DFT results

Ca2LaPt2PdGa3 [Amm2], at 3 GPa by WC -> electronic density of states near the Fermi level (within about 0.2 eV) 0.539 states/eV per atom